Simulation summary

r²SCAN predicts that MgNi3Zn3O8 (R-3m) has a net magnetization of 0.27 Bohr magnetons per atom. vdW-DF-C09 gives Co₃Zn₂O₈ (P6₃mc) (+1% biaxial strain in the (0001) plane) a net magnetization of 0.23 Bohr magnetons per atom. GGA-PBEsol predicts that orthorhombic PVO₄ (Cmcm) (-3.6% uniaxial strain along [100], other dimensions held) (remark: not the ground state) has a net magnetization of 0.33 Bohr magnetons per atom. PBE+D3(BJ) predicts that MoVS₃Se (P3m1) (-0.75% uniaxial strain along [1-100]) has a net magnetization of 0.14 Bohr magnetons per atom. GGA-PBE gives Y2CrMnO6 (P-6m2) a net magnetization of 0.70 Bohr magnetons per atom. BLYP predicts that Mn3Ge (Pm-3m) has a net magnetization of 1.32 Bohr magnetons per atom. Experimentally, Mn3Ge (D0_22, I4/mmm) has a saturation moment per atom of 0.23 μB (298 K, composition Mn3.4Ge). rSCAN gives nickel dichloride (C2/m) (remark: not the ground state) a net magnetization of 0.00 Bohr magnetons per atom. GGA-PBE predicts that Fe₃NiB₄ (Pmn2₁) has a net magnetization of 0.30 Bohr magnetons per atom.